Computed values

Task: estimate the r²SCAN result for the Ni-Au-Zn compound NiAu2Zn2 (#12).
Answer: resistivity times mean free path along worst axis 9.49 ×10⁻¹⁶ Ω m²

Task: estimate the r²SCAN result for calcium neptunium sulfide (Ca2NpS4) (#55).
Answer: field gradient Vzz (Ca) 1.70 ×10²¹ V/m², field gradient's asymmetry (Ca) 0.60, quadrupole coupling size (Ca) 1.68 MHz and highest NQR line (Ca) 0.346 MHz

Task: estimate the r²SCAN+rVV10 result for bismuth tin selenide (BiSn4Se5) (#79).
Answer: states at Fermi level with spin-orbit coupling 0.26 per eV per atom

Q: What does r²SCAN + spin-orbit coupling give for strontium hafnium fluoride (SrHf2F10) (#15)?
A: The r2SCAN gap with the coupling is 7.44 eV.

Task: estimate the HSE result for rubidium iron titanium sulfide (RbFeTiS3) (#63).
Answer: calculated band gap 1.1 eV

Q: What does r²SCAN give for YMnSb3 (Pbcm)?
A: The states at Fermi level with spin-orbit coupling is 0.35 per eV per atom.

Q: What does r²SCAN give for titanium aluminum antimonide (Ti10AlSb5) (#97)?
A: The volume is 18 Å³/atom.

Task: estimate the r²SCAN result for BSiW4 (#124).
Answer: states at the Fermi level per eV per atom of its element (W 5d) 0.63, states at the Fermi level per eV per atom of its element (Si 3p) 0.069 and states at the Fermi level per eV per atom of its element (B 2p) 0.073